{"formula": "Zr3S2Se4", "case": "neutral S-on-Se antisite (site 2 of 2) in a sheet, 27-atom cell", "xc": "HISS", "ionization potential (IP) [eV]": 6.81}
{"formula": "Br1 F6 Hg1 P1", "case": "indium at the mercury position in a sheet, 25% In", "xc": "PBEsol", "remark": "doubtful", "work function φ [eV]": 7.52}
{"formula": "YScIn2N4", "sg": "C2/m", "case": "Hf substituting for Sc, 1 in 4", "xc": "r²SCAN", "calculated max. energy gap near E_F [eV]": 1.419, "calculated electronic gap between occupied and empty levels [eV]": 0.000}
{"formula": "Al1 Ga3 N6 Sc2", "sg": "C2/m", "xc": "MACE-MPA-0 (machine-learned potential)", "lowest zone-center optical phonon frequency (negative if imaginary) [cm⁻¹]": 65.71}
{"formula": "As2 Bi1 Li12 P1", "sg": "Imm2", "xc": "vdW-DF", "ΔE_mix vs. P-6m2 Li6AsBi and P-6m2 Li6AsP [meV/atom]": 5.325}
{"formula": "SrMg2P2", "sg": "P-3m1", "case": "(11-20) surface, 8.6 Å film", "xc": "HSE12s", "CBM depth below vacuum [eV]": 2.49}
{"formula": "Mg1 Ni1 Pd1 Sc1", "sg": "F-43m", "case": "neutral antisite scandium on the magnesium sublattice, 32-atom cell", "xc": "HSE06", "mean density of states in a window of roughly ±0.4 eV centred on E_F [states/eV per atom]": 0.499}
{"formula": "Cl2 Mg1 O8", "sg": "P21/c", "case": "nitrogen at the oxygen position (site 4 of 4), 1 in 32", "xc": "WC", "remark": "doubtful: it includes the strain energy of another functional's geometry", "substitutional energy [eV]": 4.05}
{"formula": "cubic tin dioxide", "sg": "Pa-3", "case": "tungsten at the tin position, 1 in 8", "xc": "mBJ", "remark": "doubtful: the moment doesn't fit the electron count, so bands are partly filled on this k-mesh", "net magnetic moment of the simulation cell (spin only) [Bohr magnetons]": 1.584, "largest local spin magnetic moment μ_spin [Bohr magnetons]": 1.312}
{"formula": "NbCoAl5", "sg": "P4/mmm", "xc": "HSE06", "mean density of states in a window of roughly ±0.4 eV centred on E_F [states/eV per atom]": 0.380}
{"formula": "P2 Sc1 Ti2 Zr1(100) slab", "sg": "I4mm", "case": "5.5 Å film", "xc": "HSE12s", "calculated E_gap [eV]": 0.00}
{"formula": "Cu2 Mo1 Ti5(100) slab", "sg": "I4/mmm", "case": "6.7 Å film", "xc": "HSE06", "calculated E_gap [eV]": 0.00}
{"formula": "Ag1 F6 Ru1", "sg": "P-31c", "case": "iron at the ruthenium position, 1 in 6", "xc": "optB88-vdW", "remark": "doubtful: it includes the strain energy of another functional's geometry", "substitutional energy [eV]": -0.65}
{"formula": "Cd1 Rh11 Ta4", "sg": "Ama2", "case": "far pair", "xc": "r²SCAN+SOC", "remark": "doubtful: it includes the strain energy of another functional's geometry", "pair interaction energy (negative = attractive) [eV]": 0.038}
{"formula": "Mg1 O6 Si2 Zn1(001) slab", "sg": "C2/c", "case": "9.9 Å film", "xc": "PBEsol", "ionization potential (IP) [eV]": 6.52}
{"formula": "Ag1 Cl6 In1 Li2", "sg": "R3", "case": "mercury at the indium position, 1 in 4", "xc": "HSE06", "substitutional energy [eV]": 3.68}
{"formula": "ZnSe2", "sg": "Fm-3m", "xc": "PBEsol", "cell volume per atom [Å³ per atom]": 20.7}
{"formula": "Al1 Ru4 Ta3(110) slab", "sg": "P4/mmm", "case": "8.6 Å film", "xc": "r²SCAN", "mean nearest-neighbour (NN) spacing [angstrom]": 2.597, "geometric slab thickness excluding atomic radii [angstrom]": 6.854, "closest atom–atom distance [angstrom]": 2.491}
{"formula": "Pd3 Pt1 W2", "case": "(110)-oriented film, about 9 Å thick (on the ordered crystal's own axes), with Ag for the outermost Pd", "xc": "WC", "calculated E_gap [eV]": 0.00}
{"formula": "L12 VRh3", "case": "iron at the vanadium position, 1 in 8", "xc": "PBEsol", "substitutional energy [eV]": 1.40}
{"formula": "TiNi5Cu2", "sg": "I4/mmm", "xc": "MACE-MPA-0 (machine-learned potential)", "G_Hill [GPa]": 75.29, "Young's modulus E in the Hill approximation [GPa]": 195.9, "single-crystal elastic constant C11 [GPa]": 220.6, "single-crystal elastic constant C12 [GPa]": 132.6, "single-crystal elastic constant C13 [GPa]": 135.6, "single-crystal elastic constant C33 [GPa]": 227.3}
{"formula": "Ag12Ga3Sn", "sg": "P4/mmm", "case": "Pb substituting for Ga (site 2 of 2), 1 in 6", "xc": "MS0", "remark": "doubtful: it includes the strain energy of another functional's geometry", "substitutional energy [eV]": 0.66}
{"formula": "Co1 Rh1(10-10) slab", "sg": "P-3m1", "case": "9.0 Å film", "xc": "HSE06", "remark": "doubtful: it includes the strain energy of another functional's geometry", "surface energy γ [J/m²]": 2.22}
{"formula": "Ga1 Ru4 Zr3", "sg": "R-3m", "case": "indium at the gallium position, 1 in 4", "xc": "PBEsol", "substitutional energy [eV]": 0.58}
{"formula": "Cd1 Ga2 Se2 Te2", "sg": "P1", "xc": "MACE-MPA-0+D3(BJ) (machine-learned potential)", "G_Hill [GPa]": 18.48, "Young's modulus E in the Hill approximation [GPa]": 47.42, "VRH Poisson's ratio": 0.283}
{"formula": "La1 O1 Se2 V1(010) slab", "sg": "C2/m", "case": "7.8 Å film", "xc": "HSE06", "CBM depth below vacuum [eV]": 3.36}
{"formula": "At1 Cl5 La2", "sg": "Pm", "case": "neutral chlorine monovacancy (site 5 of 5), 32-atom cell", "xc": "HSE06", "remark": "doubtful: this method may have relaxed the cell to another structure than the given one", "calculated max. energy gap near E_F [eV]": 2.895, "calculated electronic gap between occupied and empty levels [eV]": 0.852}
{"formula": "BaHfAs2O8", "sg": "C2/m", "xc": "PBEsol", "remark": "doubtful", "hole effective mass m_h* harmonically averaged over directions [m0]": 3.399}
{"formula": "Au1 Pt2 Sn6", "sg": "P-31m", "xc": "PBEsol", "lowest zone-center optical phonon frequency (negative if imaginary) [cm⁻¹]": 49.26}
{"formula": "RaPtCl6", "sg": "R-3m", "xc": "PBEsol", "cell volume per atom [Å³ per atom]": 25.7}
{"formula": "O3 Si1 V1(001) slab", "sg": "C2/c", "case": "7.4 Å film", "xc": "HSE06", "remark": "not the ground state", "ionization potential (IP) [eV]": 4.48}
{"formula": "Ag8 Cu1 In5", "sg": "P3m1", "xc": "PBEsol+D3(BJ)", "mean density of states in a window of roughly ±0.4 eV centred on E_F [states/eV per atom]": 0.312}